{"compound": "cyclo-CH2CH2CH2CHCH adsorption structure on Rh(100)", "method": "rev-vdW-DF2", "ΔE_ZPE,ads [eV]": -0.06, "net charge of the adsorbed species by Bader analysis [e]": -0.15, "ΔΦ (after minus before adsorption) at one adsorbate per 1.16 nm² [eV]": -0.70, "wavenumber of the stiffest harmonic adsorbate mode [cm-1]": 3003}
{"compound": "AlH(CH3)2 adsorbed on Al/Cu-terminated θ-CuAl2(101)", "method": "rev-vdW-DF2", "ΔE_ZPE,ads [eV]": 0.04, "net charge of the adsorbed species by Bader analysis [e]": -0.15, "ΔΦ (after minus before adsorption) at one adsorbate per 1.41 nm² [eV]": 0.01, "wavenumber of the stiffest harmonic adsorbate mode [cm-1]": 2996}
{"compound": "Al(N(CH3)2)Cl2 on the Al-terminated NiAl(100) surface", "method": "rev-vdW-DF2", "ΔE_ZPE,ads [eV]": 0.02, "net charge of the adsorbed species by Bader analysis [e]": -1.37, "ΔΦ (after minus before adsorption) at one adsorbate per 1.0 nm² [eV]": 0.22, "wavenumber of the stiffest harmonic adsorbate mode [cm-1]": 2990}